First-principles data

formula; symmetry; case; theory; result
TiMoGe; Pnma; uniaxial strain ∥ [010]: +2%, transverse dimensions constant; GGA-PBEsol; "density of states within about 0.4 eV of the Fermi level 0.557 states/eV per atom; energy relative to the unstrained cell 4.412 meV/atom; uniaxial stress, positive in tension 4.755 GPa"
CuNi2Se4; C2/m; -; r²SCAN; mean distance from the Ni site to its 6 nearest neighbours 2.436 Å
Fe2CuAlC; P4/mmm; -; PET-OMat-S (machine-learned potential); lowest optical phonon at the zone centre (negative if imaginary) 97.15 cm⁻¹
BaZnCd6; P4/mmm; +2% biaxial strain in the (110) plane, other dimensions held; HSE06; "density of states within about 0.2 eV of the Fermi level 0.446 states/eV per atom; energy relative to the unstrained cell 5.948 meV/atom; mean in-plane stress, positive in tension 1.692 GPa"
Al4As3Sb; R3m; under uniaxial strain of +1% in the [0001] direction; HSE06; mean electron mass 0.32 electron masses
TmMn2Ge2; I4/mmm; (110) in-plane biaxial strain of +3%, no out-of-plane cell relaxation; HSE03; net moment 1.9 μB per atom
InAgS; R-3m; -; PET-OMat-S (machine-learned potential); "shear modulus (Hill average) 8.75 GPa; Young's modulus (Hill average) 24.08 GPa; elastic constant C11 38.01 GPa; elastic constant C12 28.89 GPa; elastic constant C13 17.82 GPa; elastic constant C33 98.20 GPa"
RhIn2; Fm-3m; -; HSE06; theoretical band gap 0.0 eV